Calculations on N at the Σ3 (112)[1-10] symmetric tilt grain boundary in bcc Mo (one solute atom per 0.73 nm²) with r2SCAN meta-GGA (remark: not checked against measurements) yield a free-surface segregation energy from an interstitial site in bulk Mo (negative if bound) (solute left where the cleavage finds it) of -1.92 eV.
With r2SCAN meta-GGA, we obtain for C segregant at the N-terminated Mo(110)/TiN(111) coincidence interface (one solute per 0.98 nm² of interface, lattice-matched at 14:13 surface cells with a 0.8° twist, mismatch strain of 0.2% and -2.7% taken up by TiN) (remark: not checked against measurements; an idealized interface, with no sites tried inside the TiN; the fracture surfaces are metastable) a free-surface segregation energy from an interstitial site in bulk Mo (negative if bound) (solute on the Mo fracture surface) of -2.41 eV.